Calculated properties

formula	symmetry	system	functional	result
V2WIn	P4/mmm, tetragonal	in the unit cell of Ti2WIn	DFT (PBEsol)	lowest optical phonon frequency at Γ (imaginary shown as negative) 101.7 1/cm
BaPdPbSi2	I4mm, tetragonal	-	hybrid DFT (HSE06)	lowest optical phonon frequency at Γ (imaginary shown as negative) 62.82 1/cm
half-Heusler TiPdGe	-	-	DFT (PBEsol)	lowest optical phonon frequency at Γ (imaginary shown as negative) 207.3 1/cm; direction-averaged optical dielectric constant 21.58; direction-averaged lattice contribution to the thermal conductivity at 300 K 28.44 W/m·K; direction-averaged lattice contribution to the thermal conductivity at 300 K with every element isotopically pure 30.27 W/m·K; long-wavelength refractive index n∞ averaged over polarisation directions 4.646; birefringence (ne − no) 0.000
zinc blende SiGe	F-43m, cubic	uniaxially strained by +3.6% along [001]	GFN1-xTB (tight binding)	lowest optical phonon frequency at Γ (imaginary shown as negative) 322.6 1/cm
GaAl2PAs2	I-4m2, tetragonal	-	DFT (PBEsol)	lowest optical phonon frequency at Γ (imaginary shown as negative) 79.53 1/cm; direction-averaged optical dielectric constant 10.19; long-wavelength refractive index n∞ averaged over polarisation directions 3.192
SrCoO6Cl	P312, trigonal	-	DFT (r2SCAN)	lowest optical phonon frequency at Γ (imaginary shown as negative) 127.9 1/cm
Hg2InAlBr4	Cm, monoclinic	-	DFT (PBEsol)	lowest optical phonon frequency at Γ (imaginary shown as negative) 12.67 1/cm; direction-averaged optical dielectric constant 6.102; long-wavelength refractive index n∞ averaged over polarisation directions 2.470
Ag2CdI4	I-42m	-1.2% biaxial strain in the (100) plane	DFT (r2SCAN)	lowest optical phonon frequency at Γ (imaginary shown as negative) 29.14 1/cm; direction-averaged optical dielectric constant 4.331; long-wavelength refractive index n∞ averaged over polarisation directions 2.081